At the r²SCAN level, CoGaRhY<sub>2</sub> (Imm2, no. 44) shows a DOS at the Fermi level of 0.55 per eV per atom. According to r²SCAN, AuCSc<sub>3</sub> (Imma, no. 74) has a DOS at the Fermi level of 0.78 per eV per atom. According to r²SCAN, BBiSc<sub>3</sub> (Cmmm, no. 65) has a DOS at the Fermi level of 0.47 per eV per atom. According to r²SCAN, Gd (R-3m) has a DOS at the Fermi level of 0.75 per eV per atom.